With r²SCAN, for the best-conducting or the mean polarisation, we obtain for CaAlZr6N8 [P3m1] a lowest plasmon energy ħω_p (highest-conductivity or averaged polarization) of 2.58 eV. Calculations on tetragonal Ba₅Zr₂Ti₂WN₁₀ [P4] (wavelength: 1550, thickness: 10) with r²SCAN+rVV10, for the best-conducting or the mean polarisation (remark: above a zero of ε1 at 0.99 eV that is too damped to count) yield a lowest plasmon energy ħω_p (highest-conductivity or averaged polarization) of 12.02 eV. With r²SCAN, for the best-conducting or the mean polarisation, we obtain for rhombohedral Sc₃Zr₃TaN₈ [R-3m] a lowest plasmon energy ħω_p (highest-conductivity or averaged polarization) of 1.73 eV. Calculations on cubic La₄GeSe₃ [Pm-3m] with r²SCAN+rVV10, for the best-conducting or the mean polarisation (remark: above a zero of ε1 at 1.39 eV that is too damped to count) yield a lowest plasmon energy ħω_p (highest-conductivity or averaged polarization) of 11.94 eV. With r²SCAN, for the best-conducting or the mean polarisation, we obtain for trigonal Ca₂Th₄P₅ [P-3m1] (remark: above a zero of ε1 at 1.64 eV that is too damped to count) a lowest plasmon energy ħω_p (highest-conductivity or averaged polarization) of 15.47 eV. With PBEsol, for the best-conducting or the mean polarisation, we obtain for U2Mo2C3 [C2/m] (wavelength: 633, thickness: 10) (remark: above a zero of ε1 at 1.28 eV that is too damped to count) a lowest plasmon energy ħω_p (highest-conductivity or averaged polarization) of 17.41 eV. With r²SCAN, for the best-conducting or the mean polarisation, we obtain for tetragonal Co₃Ti₁₅N₁₁ [P4/mmm] (remark: above a zero of ε1 at 2.24 eV that is too damped to count) a lowest plasmon energy ħω_p (highest-conductivity or averaged polarization) of 12.61 eV. Calculations on orthorhombic ordered Sr₀.₄Ca₀.₆Si [Cmcm] with r²SCAN, for the best-conducting or the mean polarisation (remark: above a zero of ε1 at 0.77 eV that is too damped to count) yield a lowest plasmon energy ħω_p (highest-conductivity or averaged polarization) of 12.55 eV. Calculations on hexagonal Sc₄O₂S₃ [P6₃/mmc] with r²SCAN, for the best-conducting or the mean polarisation (remark: above a zero of ε1 at 0.54 eV that is too damped to count) yield a lowest plasmon energy ħω_p (highest-conductivity or averaged polarization) of 11.41 eV. With r²SCAN, for the best-conducting or the mean polarisation, we obtain for cubic MgHfNi₄ [F-43m] (remark: above a zero of ε1 at 0.32 eV that is too damped to count) a lowest plasmon energy ħω_p (highest-conductivity or averaged polarization) of 8.69 eV. With r²SCAN, for the best-conducting or the mean polarisation, we obtain for rhombohedral Y₈ZnHf₇N₁₆ [R-3m] a lowest plasmon energy ħω_p (highest-conductivity or averaged polarization) of 2.20 eV. With r²SCAN, for the best-conducting or the mean polarisation, we obtain for Sr3FeVReO9 [P4mm] (wavelength: 555, thickness: 200) a lowest plasmon energy ħω_p (highest-conductivity or averaged polarization) of 0.63 eV. Calculations on trigonal Mg₁₂Ti₃CO₁₃N [P3m1] (wavelength: 555, thickness: 200) with r²SCAN, for the best-conducting or the mean polarisation yield a lowest plasmon energy ħω_p (highest-conductivity or averaged polarization) of 1.67 eV. With r²SCAN, for the best-conducting or the mean polarisation, we obtain for Hf7C5Cl4 [P3m1] (remark: above a zero of ε1 at 1.65 eV that is too damped to count) a lowest plasmon energy ħω_p (highest-conductivity or averaged polarization) of 21.44 eV. Calculations on trigonal ZnSc₈Ti₉N₁₈ [P-31m] with r²SCAN, for the best-conducting or the mean polarisation yield a lowest plasmon energy ħω_p (highest-conductivity or averaged polarization) of 1.81 eV. Calculations on hexagonal CaCu₃Se₃ [P6₃/mmc] with r²SCAN, for the best-conducting or the mean polarisation yield a lowest plasmon energy ħω_p (highest-conductivity or averaged polarization) of 1.50 eV.